Calculations on an O vacancy with added H near the interface of amorphous Al2O3 on β-Ga2O3(-201) (depth in a-Al2O3 = 1.1 Å, relative to interface 1) with HSE06 (remark: one site in one model; the passivant doesn't stay bonded at the defect) yield a net spin moment (charge state +3) of 0.00 μB, a length of the H atom's shortest bond, to O (charge state +3) of 1.003 Å and an intrinsic atomic orbital (IAO) charge of the H atom (charge state +3) of 0.40 e.
Calculations on an O vacancy with added 2 H near the interface of amorphous SiO2 on amorphous InGaZnO4 (6.4 Å into the amorphous InGaZnO4 from interface 1) with HSE06 (remark: one site in one model; the passivant doesn't stay bonded at the defect; its depth differs with its charge) yield a net spin moment (charge state +4) of 0.00 μB.
Calculations on Pt-site Ru in free-standing 1T-PtS2 single layer with HSE06 (remark: such sites, shapes and spins missed their lab check) yield a net spin moment (charge +1) of 3 μB, a distance from the Ru atom to its nearest neighbour, S (charge +1) of 2.34 Å, a Bader charge of the Ru atom (charge +1) of 1.06 e, a net spin moment (charge 0) of 2 μB, a distance from the Ru atom to its nearest neighbour, S (charge 0) of 2.38 Å and a Bader charge of the Ru atom (charge 0) of 1.03 e.
Calculations on an N dangling bond (backed by two Si) with added H near the interface of SiO2 on Si3N4 (depth in a-Si3N4 = 6.0 Å, relative to interface 2) with HSE06 (remark: one site in one model) yield a net spin moment (charge state 0) of 0.00 μB.
Calculations on Te-substitutional Pt in freestanding ML 2H-MoTe2 with HSE06 (remark: may be a broken-symmetry spin state; such sites, shapes and spins missed their lab check) yield a net spin moment (charge -1) of 1 μB and a net spin moment (charge -2) of 2 μB.
With HSE06, we obtain for interstitial O near the interface of amorphous Al2O3 on amorphous InGaZn4O7 (1.4 Å into the amorphous Al2O3 from interface 2, bonded to 2 Al + 1 In at charge +1, bonded to 2 Al + 1 In at charge -2) (remark: one site in one model; the defect moves or rebonds away from this site; its depth differs with its charge) a net spin moment (charge state -1) of 1 μB, a length of the O atom's shortest bond, to Al (charge state -1) of 1.776 Å, an intrinsic atomic orbital (IAO) charge of the O atom (charge state -1) of -0.89 e and a largest Hirshfeld spin of one atom, on O (charge state -1) of 0.70 μB.
Calculations on a Ge dangling bond (backed by two Ge and one O) with P in place of the Ge near the interface of HfO2 on Ge(001) (depth 0.3 Å in the Ge, lower (001) face against HfO2, interface 2) with HSE06 (remark: one site in one model) yield a net spin moment (charge state -2) of 0.00 μB, a length of the P atom's shortest bond, to Ge (charge state -2) of 2.275 Å and an intrinsic atomic orbital (IAO) charge of the P atom (charge state -2) of -0.32 e.
Calculations on V_O + N near the interface of a-HfO2 on a-In3GaZn2O8 (depth in a-HfO2 = 0.1 Å, relative to interface 1) with HSE06 (remark: one site in one model) yield a net spin moment (charge state +1) of 0.00 μB, a length of the N atom's shortest bond, to O (charge state +1) of 1.524 Å and an intrinsic atomic orbital (IAO) charge of the N atom (charge state +1) of -0.72 e.
Calculations on an interstitial H atom near the interface of a Si4O5N2 layer on Si(001) (2.4 Å deep in the Si from interface 1, bonds to 2 Si at charge +1 vs. 1 Si at charge -1) with HSE06 (remark: one site in one model) yield a net spin moment (charge state 0) of 1 μB, a length of the H atom's shortest bond, to Si (charge state 0) of 1.578 Å, an intrinsic atomic orbital (IAO) charge of the H atom (charge state 0) of -0.10 e and a largest Hirshfeld spin of one atom, on Si (charge state 0) of 0.29 μB.
With HSE06, we obtain for V_O + N near the interface of a-Al2O3 on a-InGa3Zn2O8 (depth in a-InGa3Zn2O8 = 1.1 Å, relative to interface 1) (remark: one site in one model) a net spin moment (charge state +3) of 2 μB, a length of the N atom's shortest bond, to O (charge state +3) of 1.214 Å, an intrinsic atomic orbital (IAO) charge of the N atom (charge state +3) of -0.12 e and a largest Hirshfeld spin of one atom, on N (charge state +3) of 0.97 μB.
With r2SCAN+rVV10, we obtain for one O2 molecule on free-standing monolayer 1H-WS2 with two S vacancies, one in each face and as close as they can be (dissociated and chemisorbed) (remark: one such state, which may not be the lowest) a net spin moment of 0.00 μB.
With HSE06, we obtain for an O vacancy near the interface of amorphous Al2O3 on amorphous InGaZnO4 (0.7 Å into the amorphous InGaZnO4 from interface 2, at a site bonded to 1 Al + 1 Ga + 1 In) (remark: one site in one model) a net spin moment (charge state +1) of 1 μB, a shortest distance across the vacancy, Ga-In (charge state +1) of 2.79 Å and a largest Hirshfeld spin of one atom, on Ga (charge state +1) of 0.42 μB.
With r2SCAN+rVV10, we obtain for an isolated H2O molecule on unsupported graphene with a V6 pore (one hexagon removed) lined by 6 N atoms in place of C (dissociated and chemisorbed) (remark: one such state, which may not be the lowest; the spin state depends on the k-mesh) a net spin moment of 0.00 μB.
Calculations on H_i near the a-HfO2/a-InGa3Zn2O8 interface (4.9 Å deep in the amorphous InGa3Zn2O8 measured from interface #1, number of bonds: 1 to O for charge +1 e, 1 to Ga and 1 to Zn for charge -1 e) with HSE06 (remark: one site in one model; its depth differs with its charge) yield a net spin moment (charge state +1) of 0.00 μB, a length of the H atom's shortest bond, to O (charge state +1) of 0.970 Å and an intrinsic atomic orbital (IAO) charge of the H atom (charge state +1) of 0.38 e.
Calculations on a Si vacancy with added 2 H near the interface of Si3N4 on Si(001) (3.8 Å from interface 1 on the Si side) with HSE06 (remark: one site in one model) yield a net spin moment (charge state +2) of 0.00 μB.
With HSE06, we obtain for near-interface C_Si in SiO2/4H-SiC (polar faces) (z = 5.8 Å on the 4H-SiC side of interface 1 (Si-face (0001) 4H-SiC against SiO2), bonded to 4 C atoms) (remark: one site in one model) a net spin moment (charge state +1) of 1 μB, a length of the C atom's shortest bond, to C (charge state +1) of 1.497 Å, an intrinsic atomic orbital (IAO) charge of the C atom (charge state +1) of 0.20 e and a largest Hirshfeld spin of one atom, on C (charge state +1) of 0.53 μB.